Computed values

We ran DFT-r2SCAN on RuSiTi (Pnma, #62) and found that its mass density is 6.79 g cm⁻³, its ΔE vs. competing phases is 55 meV/atom, its cohesive energy is 6.09 eV per atom and its DOS(E_F) is 0.22 per eV per atom.
When BO₅ScSn (Cc, #9) (temperature: 300, grain: 20, mass of: Sn, mass: 47.9) is calculated with Boltzmann equation in PET-MAD, on a structure that the potential relaxed and DFT didn't, with Sn's mass set to 47.9, the relative coherence contribution to the lattice thermal conductivity at 300 K (BTE, machine-learned potential, mass of one element modified) is 3.27 %, the Γ_4ph/Γ_total of heat-carrying modes (300 K, MLIP-based BTE, modified mass for one element) is 2.8 %, the phonon mean free path at 50% cumulative lattice thermal conductivity at 300 K (BTE, machine-learning potential, one element's mass changed) is 48.4 nm, the a-axis lattice thermal conductivity at 300 K (BTE, machine-learned potential, atomic mass of one element modified) is 14.43 W/m·K, the κ_ph,b (300 K, BTE with an ML potential, modified mass for one atomic species) is 12.14 W/m·K and the c-axis κ_L at 300 K (MLIP, phonon BTE, one element's mass modified) is 13.65 W/m·K.